Computed values

RuO4 adsorbed on a full inhibitor layer of 3-hexyne (bound by hexyne → C6H9* + ½ H2; 2.8 per nm²) on pristine TiN(100) (supercell area of 1.78 nm²) was studied in transition-state theory on r2SCAN+rVV10 (remark: not checked against measurements; its electronic state is in doubt; with estimated vibrations), where its Arrhenius activation energy of molecular desorption (250 °C) equals 4.73 eV, its log10 of the prefactor of molecular desorption in s⁻¹ (250 °C) equals 17.8, its log10 of the rate constant of molecular desorption in s⁻¹ (150 °C) equals -38.6, its log10 of the rate constant of molecular desorption in s⁻¹ (250 °C) equals -27.8 and its log10 of the rate constant of molecular desorption in s⁻¹ (350 °C) equals -20.5.
Tricarbonyl(cycloheptatriene)molybdenum adsorbed on a full inhibitor layer of acetic acid (bound by AcOH + NH2* → C2H3O2* + NH3; 4.3 per nm²) on amorphous Si3N4 with 4.3 NH2 and 4.3 NH per nm² (1.16 nm² cell) was studied in transition-state theory on HSE06-D3(BJ)//r2SCAN+rVV10 (remark: not checked against measurements; one patch of a glass that a learned potential made; the slab has a lower form; with estimated vibrations), where its Arrhenius activation energy of molecular desorption (250 °C) equals 0.77 eV, its log10 of the rate constant of molecular desorption in s⁻¹ (150 °C) equals 8.8, its log10 of the rate constant of molecular desorption in s⁻¹ (250 °C) equals 10.5 and its log10 of the rate constant of molecular desorption in s⁻¹ (350 °C) equals 11.7.
Within transition-state theory on r2SCAN+rVV10, MoOCl4 adsorbed on a full inhibitor layer of ethanol (bound by EtOH → C2H5O* + ½ H2; 6.7 per nm²), less one molecule per cell, on clean W(110) (supercell area of 1.48 nm²) (remark: not checked against measurements; the inhibitors move aside, over an unknown barrier; the reference layer relaxed to a lower form; with estimated vibrations) is found to have a Arrhenius activation energy of molecular desorption (400 °C) of 4.62 eV, a log10 of the prefactor of molecular desorption in s⁻¹ (400 °C) of 18.0, a log10 of the rate constant of molecular desorption in s⁻¹ (250 °C) of -26.6, a log10 of the rate constant of molecular desorption in s⁻¹ (400 °C) of -16.6 and a log10 of the rate constant of molecular desorption in s⁻¹ (550 °C) of -10.3.
Within transition-state theory on optB88-vdW//r2SCAN+rVV10, tricarbonyl(trimethylenemethane)ruthenium adsorbed on a full inhibitor layer of 1,2,4-triazole (bound by triazole + OH* → C2H2N3* + H2O; 3.4 per nm²), less one molecule per cell, on a-SiO2 with a surface OH coverage of 4.1 per nm² (supercell area of 1.45 nm²) (remark: not checked against measurements; one patch of a glass that a learned potential made; the slab has a lower form; with estimated vibrations) is found to have a Arrhenius activation energy of molecular desorption (250 °C) of 0.74 eV, a log10 of the rate constant of molecular desorption in s⁻¹ (150 °C) of 8.8, a log10 of the rate constant of molecular desorption in s⁻¹ (250 °C) of 10.5 and a log10 of the rate constant of molecular desorption in s⁻¹ (350 °C) of 11.6.
Tetrakis(dimethylamido)hafnium adsorbed on a full inhibitor layer of 3-hexyne (bound by hexyne → C6H9* + ½ H2; 3.3 per nm²), less one molecule per cell, on clean Mo(110) (supercell area of 1.54 nm²) was studied in transition-state theory on optB88-vdW//r2SCAN+rVV10 (remark: not checked against measurements; with estimated vibrations), where its Arrhenius activation energy of molecular desorption (250 °C) equals 0.92 eV, its log10 of the rate constant of molecular desorption in s⁻¹ (150 °C) equals 8.1, its log10 of the rate constant of molecular desorption in s⁻¹ (250 °C) equals 10.2 and its log10 of the rate constant of molecular desorption in s⁻¹ (350 °C) equals 11.6.
Bis(cyclopentadienyl)ruthenium adsorbed on a full inhibitor layer of butylphosphonic acid (bound by BuPO3H2 → PC4H10O3* + ½ H2; 5.7 per nm²), less one molecule per cell, on clean Ru(0001) (supercell area of 1.57 nm²) was studied in transition-state theory on optB88-vdW//r2SCAN+rVV10 (remark: not checked against measurements; the reference layer relaxed to a lower form; with estimated vibrations), where its Arrhenius activation energy of molecular desorption (250 °C) equals 0.54 eV, its log10 of the rate constant of molecular desorption in s⁻¹ (150 °C) equals 9.8, its log10 of the rate constant of molecular desorption in s⁻¹ (250 °C) equals 11.1 and its log10 of the rate constant of molecular desorption in s⁻¹ (350 °C) equals 11.9.
Within transition-state theory on optB88-vdW//r2SCAN+rVV10, Mo(CO)6 adsorbed on a full inhibitor layer of 1,2,4-triazole (bound by triazole + OH* → C2H2N3* + H2O; 2.7 per nm²), less one molecule per cell, on amorphous Al2O3 with 7.2 OH per nm² (1.11 nm² cell) (remark: not checked against measurements; one patch of a glass that a learned potential made; the slab has a lower form; with estimated vibrations) is found to have a Arrhenius activation energy of molecular desorption (250 °C) of 0.64 eV, a log10 of the rate constant of molecular desorption in s⁻¹ (150 °C) of 8.7, a log10 of the rate constant of molecular desorption in s⁻¹ (250 °C) of 10.2 and a log10 of the rate constant of molecular desorption in s⁻¹ (350 °C) of 11.2.
Within transition-state theory on rev-vdW-DF2//r2SCAN+rVV10, RuO4 adsorbed on a full inhibitor layer of butanoic acid (bound by nPrCOOH → C4H7O2* + ½ H2; 6.1 per nm²), less one molecule per cell, on clean Cu(111) (supercell area of 1.48 nm²) (remark: not checked against measurements; it binds more strongly between the inhibitors; the adsorbed precursor is ionized, so this holds only at about one per cell; with estimated vibrations) is found to have a Arrhenius activation energy of molecular desorption (250 °C) of 0.52 eV, a log10 of the rate constant of molecular desorption in s⁻¹ (150 °C) of 9.2, a log10 of the rate constant of molecular desorption in s⁻¹ (250 °C) of 10.4 and a log10 of the rate constant of molecular desorption in s⁻¹ (350 °C) of 11.2.
Within transition-state theory on ωB97M-V//r2SCAN+rVV10, trichloro(cyclopentadienyl)hafnium adsorbed on a full inhibitor layer of bis(dimethylamino)dimethylsilane (bound by SiMe2(NMe2)2 + H* → SiC4H12N* + C2H7N; 1.7 per nm²), less one molecule per cell, on a-HfO2 with a surface OH coverage of 6.7 per nm² (supercell area of 1.19 nm²) (remark: not checked against measurements; one patch of a glass that a learned potential made; with estimated vibrations) is found to have a Arrhenius activation energy of molecular desorption (250 °C) of 1.35 eV, a log10 of the rate constant of molecular desorption in s⁻¹ (150 °C) of 3.7, a log10 of the rate constant of molecular desorption in s⁻¹ (250 °C) of 6.8 and a log10 of the rate constant of molecular desorption in s⁻¹ (350 °C) of 8.9.